A top Hf atom (originally bonded to 6 F) carrying 2 C2H5 (the surface has 2 F fewer) on amorphous HfF4 (1.39 nm² cell) was studied in r2SCAN+rVV10 (remark: one site of one small amorphous model), where its Bader charge q of the hafnium atom equals 2.55 e, its Q_Bader(ligands, total) equals -0.90 e, its outward displacement of the Hf atom equals 0.09 angstrom, its shortest Hf-surface bond distance, d_min equals 2.09 angstrom and its number of remaining Hf–surface bonds equals 4.

A top Hf atom (originally bonded to 5 O) carrying 2 tfac (the surface has 2 H on its O atoms; tfac = trifluoroacetylacetonate) on bare amorphous HfO2 surface (in-plane supercell area: 1.19 nm2) was studied in r2SCAN+rVV10 (remark: a state may be metastable; crowded by its periodic images; one patch of a glass that a learned potential made), where its Bader charge q of the hafnium atom equals 2.77 e, its Q_Bader(ligands, total) equals -1.55 e, its outward displacement of the Hf atom equals 0.28 angstrom, its shortest Hf-surface bond distance, d_min equals 2.07 angstrom and its number of remaining Hf–surface bonds equals 5.